DFT results

ZrO2 in Pca2_1, Ba_Zr center
functional: HSE06 hybrid DFT
remark: this charge state isn't settled
distance from the Ba atom to its nearest neighbour, O (charge +4): 2.46 Å
displacement of the Ba atom from the lattice site (charge +4): 0.43 Å
distance from the Ba atom to its nearest neighbour, O (charge +1): 2.46 Å
displacement of the Ba atom from the lattice site (charge +1): 0.40 Å
distance from the Ba atom to its nearest neighbour, O (charge -2): 2.33 Å
displacement of the Ba atom from the lattice site (charge -2): 0.17 Å